Simulation summary

RuNi6Cu (space group P4/mmm), neutral Ni-on-Ru antisite, 32-atom cell by PBEsol+DMFT => largest long-lived d-shell local moment in the paramagnetic state 0.375 μB, maximum short-time (τ = 0) d-shell moment 1.569 μB
NiCu₄ (space group I4/m) by PBEsol+DMFT => largest long-lived d-shell local moment in the paramagnetic state 0.131 μB, maximum short-time (τ = 0) d-shell moment 0.959 μB, quasiparticle mass renormalisation 1.344
2H-barium nickel trioxide (space group P6₃/mmc) by PBEsol+DMFT => largest long-lived d-shell local moment in the paramagnetic state 0.029 μB, maximum short-time (τ = 0) d-shell moment 1.176 μB
Ti₆NO (space group R3̄) by PBEsol+DMFT => largest long-lived d-shell local moment in the paramagnetic state 0.090 μB, maximum short-time (τ = 0) d-shell moment 1.613 μB
CoPd₁₂In₃ (space group P4/mmm) by PBEsol+DMFT => largest long-lived d-shell local moment in the paramagnetic state 1.807 μB, maximum short-time (τ = 0) d-shell moment 1.940 μB
K₂NiPbN₆O₁₂ (space group Fm3̄), C on the N site, sublattice concentration 1/12 by PBEsol+DMFT => largest long-lived d-shell local moment in the paramagnetic state 1.702 μB, maximum short-time (τ = 0) d-shell moment 1.805 μB
Mn₃Sn (space group P6₃/mmc), Cd on the Sn site, sublattice concentration 1/6 by PBEsol+DMFT => largest long-lived d-shell local moment in the paramagnetic state 2.051 μB, maximum short-time (τ = 0) d-shell moment 2.708 μB
WMo₂Cr(1 1 0) slab (space group F4̄3m), slab thickness = 8.7 Å by PBEsol+DMFT => largest long-lived d-shell local moment in the paramagnetic state 1.094 μB, maximum short-time (τ = 0) d-shell moment 2.411 μB, quasiparticle mass renormalisation 1.434
FeCoPt₂ (space group I4/mmm) by PBEsol+DMFT => largest long-lived d-shell local moment in the paramagnetic state 2.631 μB, maximum short-time (τ = 0) d-shell moment 2.849 μB
Co₃NiAl₃ (space group R3m) by PBEsol+DMFT => largest long-lived d-shell local moment in the paramagnetic state 0.689 μB, maximum short-time (τ = 0) d-shell moment 1.536 μB, quasiparticle mass renormalisation 1.982
Co₁₁PbSi₄ (space group Pm3̄m) by PBEsol+DMFT => largest long-lived d-shell local moment in the paramagnetic state 1.602 μB, maximum short-time (τ = 0) d-shell moment 1.840 μB
B2 ScCo, W on the Sc site, sublattice concentration 1/16 by PBEsol+DMFT => largest long-lived d-shell local moment in the paramagnetic state 0.263 μB, maximum short-time (τ = 0) d-shell moment 1.397 μB
La₂Co₃RhPt₆ (space group C2/m) by PBEsol+DMFT (remark: not the ground state) => largest long-lived d-shell local moment in the paramagnetic state 1.348 μB, maximum short-time (τ = 0) d-shell moment 1.805 μB, quasiparticle mass renormalisation 2.816
double perovskite La₂NiTiO₆(0 1 0) slab, slab thickness = 5.5 Å by PBEsol+DMFT => largest long-lived d-shell local moment in the paramagnetic state 1.852 μB, maximum short-time (τ = 0) d-shell moment 1.900 μB
Co₃Pt₂Ni₃ (space group Pmmm) by PBEsol+DMFT => largest long-lived d-shell local moment in the paramagnetic state 1.422 μB, maximum short-time (τ = 0) d-shell moment 1.830 μB, quasiparticle mass renormalisation 3.224
Fe₃Pt₄Ni₄ (space group Immm) by PBEsol+DMFT => largest long-lived d-shell local moment in the paramagnetic state 2.636 μB, maximum short-time (τ = 0) d-shell moment 2.849 μB
Zr₂Ti₄CrN₇ (space group I4/mmm), Mn on the Ti site (site 1 of 2), Mn doping level: 12.5% by PBEsol+DMFT (remark: not the ground state) => largest long-lived d-shell local moment in the paramagnetic state 4.351 μB, maximum short-time (τ = 0) d-shell moment 4.436 μB
Co₂PtPd (space group P4/nmm) by PBEsol+DMFT => largest long-lived d-shell local moment in the paramagnetic state 1.549 μB, maximum short-time (τ = 0) d-shell moment 1.871 μB, quasiparticle mass renormalisation 3.404
FePt₂Ni (space group P4/mmm) by PBEsol+DMFT => largest long-lived d-shell local moment in the paramagnetic state 2.764 μB, maximum short-time (τ = 0) d-shell moment 2.940 μB
NiCo₂Ge₂(112̄0) slab (space group P6̄m2), slab thickness = 3.9 Å by PBEsol+DMFT (remark: not the ground state) => largest long-lived d-shell local moment in the paramagnetic state 0.723 μB, maximum short-time (τ = 0) d-shell moment 1.546 μB, quasiparticle mass renormalisation 2.149
Mn4CoCu7Al4 (space group P-43m) by PBEsol+DMFT => largest long-lived d-shell local moment in the paramagnetic state 3.245 μB, maximum short-time (τ = 0) d-shell moment 3.441 μB
AgCu₂Cl₄ (space group P4̄2m), neutral Ag vacancy defect, 28-atom supercell by PBEsol+DMFT => largest long-lived d-shell local moment in the paramagnetic state 0.005 μB, maximum short-time (τ = 0) d-shell moment 0.148 μB
MnNi5P (space group P4/mmm) by PBEsol+DMFT => largest long-lived d-shell local moment in the paramagnetic state 3.643 μB, maximum short-time (τ = 0) d-shell moment 3.784 μB
Ba3Mn2CoO9 (space group R3m), neutral O vacancy (site 1 of 3), 30-atom cell by PBEsol+DMFT => largest long-lived d-shell local moment in the paramagnetic state 2.902 μB, maximum short-time (τ = 0) d-shell moment 3.110 μB
Ti₂WMn₃ (space group P4/mmm) by PBEsol+DMFT => largest long-lived d-shell local moment in the paramagnetic state 0.499 μB, maximum short-time (τ = 0) d-shell moment 1.967 μB
Mo₃Ir (space group Pm3̄n) by PBEsol+DMFT => largest long-lived d-shell local moment in the paramagnetic state 0.148 μB, maximum short-time (τ = 0) d-shell moment 1.769 μB
tetragonal iron hemiboride (space group I4/mcm), C on the B site, sublattice concentration 1/8 by PBEsol+DMFT => largest long-lived d-shell local moment in the paramagnetic state 1.097 μB, maximum short-time (τ = 0) d-shell moment 2.046 μB
RhPd₅ (space group P4/mmm) by PBEsol+DMFT => largest long-lived d-shell local moment in the paramagnetic state 0.378 μB, maximum short-time (τ = 0) d-shell moment 1.340 μB, quasiparticle mass renormalisation 1.296
MnIrCl6 (space group C2), sheet, 1 layer by PBEsol+DMFT => largest long-lived d-shell local moment in the paramagnetic state 4.570 μB, maximum short-time (τ = 0) d-shell moment 4.621 μB
orthorhombic iron disilicide, Cl on the Si site (site 1 of 2), sublattice concentration 1/16 by PBEsol+DMFT => largest long-lived d-shell local moment in the paramagnetic state 0.191 μB, maximum short-time (τ = 0) d-shell moment 1.631 μB
TiNb2Ga4 (space group I4/mmm), (101) surface, 8.4 Å film by PBEsol+DMFT => largest long-lived d-shell local moment in the paramagnetic state 0.217 μB, maximum short-time (τ = 0) d-shell moment 1.773 μB, quasiparticle mass renormalisation 1.173
MnFe6Ga6 (space group Immm) by PBEsol+DMFT => largest long-lived d-shell local moment in the paramagnetic state 3.449 μB, maximum short-time (τ = 0) d-shell moment 3.606 μB